At the binary-encounter-Bethe (BEB) theory on G0W0 levels//ωB97X-D3(BJ) level, gaseous NbMe4 (name: tetramethylniobium) (remark: not checked against measurements) shows a total EI cross section (8 eV) of 0.202 Å², a total EI cross section (10 eV) of 0.538 Å², a total EI cross section (12 eV) of 1.78 Å², a total EI cross section (15 eV) of 4.24 Å², a total EI cross section (20 eV) of 8.98 Å² and a total EI cross section (30 eV) of 15.1 Å².